DFT results

Compound  Space group  Case  Theory  Remark  Result
TiO$_2$  Pnma, #62  ε$_{biax}$ = -1% in the (010) plane  GFN1-xTB (tight binding)  doubtful: it relaxed to a cell whose proportions differ from the given one's by over 8%  E$_{strained}$ − E$_{unstrained}$ 0.694 meV per atom; avg. in-plane stress (+ = tension) -0.349 GPa
BiSbTe  P3m1, #156  +1.5% [1-100] uniaxial strain  PET-MAD-S 1.6 (machine-learned potential)  -  E$_{strained}$ − E$_{unstrained}$ 0.585 meV per atom; uniaxial stress σ (positive in tension) 0.402 GPa
Ni$_2$Cu$_3$  C2/m, #12  ε$_{biax}$ = -1% in the (001) plane  MACE-MPA-0 (machine-learned potential)  -  E$_{strained}$ − E$_{unstrained}$ 1.572 meV per atom; avg. in-plane stress (+ = tension) -2.244 GPa
half-Heusler TiPtSn  F-43m, #216  +3% biaxial (001) strain at constant perpendicular cell length  CHGNet 0.3.0 (machine-learned potential)  -  E$_{strained}$ − E$_{unstrained}$ 22.74 meV per atom; avg. in-plane stress (+ = tension) 6.167 GPa
InAl$_2$BP$_4$  P3m1, #156  uniaxial [0001] strain of +1.5%, laterally clamped  r²SCAN  -  E$_{strained}$ − E$_{unstrained}$ 2.989 meV per atom; uniaxial stress σ (positive in tension) 3.305 GPa
In4Ga2P5As  Pm  +2% biaxial strain in the (100) plane, other dimensions held  PET-OMAD-S (machine-learned potential)  -  E$_{strained}$ − E$_{unstrained}$ 8.352 meV per atom; avg. in-plane stress (+ = tension) 2.664 GPa
In$_3$AlGa$_2$P$_6$  P31m, #157  ε$_{biax}$ = -2% in the (0001) plane  PET-OMat-S (machine-learned potential)  -  E$_{strained}$ − E$_{unstrained}$ 9.082 meV per atom; avg. in-plane stress (+ = tension) -3.146 GPa
Sc$_2$GaAlO$_6$  P-6m2, #187  -3% biaxial (0001) strain at constant perpendicular cell length  SevenNet-l3i5 (machine-learned potential)  -  E$_{strained}$ − E$_{unstrained}$ 29.28 meV per atom; avg. in-plane stress (+ = tension) -15.46 GPa
ordered NbAs$_{0.5}$P$_{0.5}$  Cc, #9  ε$_{biax}$ = -0.8% in the (001) plane  r²SCAN  -  E$_{strained}$ − E$_{unstrained}$ 2.704 meV per atom; avg. in-plane stress (+ = tension) -3.069 GPa
rock-salt TaC  Fm-3m  +3% uniaxial strain along [001], other dimensions held  revPBE  doubtful  E$_{strained}$ − E$_{unstrained}$ 21.28 meV per atom
WGeSi  Cmcm, #63  ε$_{biax}$ = +2% in the (010) plane  LAK  -  E$_{strained}$ − E$_{unstrained}$ 16.33 meV per atom; avg. in-plane stress (+ = tension) 8.833 GPa
MgNiFe₄O₈  R3m  -1.6% biaxial strain in the (0001) plane  MACE-MPA-0 (machine-learned potential)  not the ground state  E$_{strained}$ − E$_{unstrained}$ 5.446 meV per atom; avg. in-plane stress (+ = tension) -4.870 GPa
Ba$_2$Zn$_3$As$_2$O$_2$  I4/mmm, #139  ε$_{biax}$ = -1.5% in the (100) plane  PET-MAD-S 1.6 (machine-learned potential)  -  E$_{strained}$ − E$_{unstrained}$ 3.336 meV per atom; avg. in-plane stress (+ = tension) -1.889 GPa
Al$_3$P$_2$As  P3m1, #156  uniaxial [0001] strain of +1%, laterally clamped  GGA-PBE  -  E$_{strained}$ − E$_{unstrained}$ 1.095 meV per atom; uniaxial stress σ (positive in tension) 1.584 GPa
Si3C  R3m  -4.5% uniaxial strain along [1-100]  Tersoff (force field)  -  E$_{strained}$ − E$_{unstrained}$ 14.46 meV per atom; uniaxial stress σ (positive in tension) -7.125 GPa
ordered InP$_{0.5}$As$_{0.5}$  P-4m2, #115  ε$_{biax}$ = -1.2% in the (001) plane  PBE+D3  -  E$_{strained}$ − E$_{unstrained}$ 1.902 meV per atom; avg. in-plane stress (+ = tension) -0.936 GPa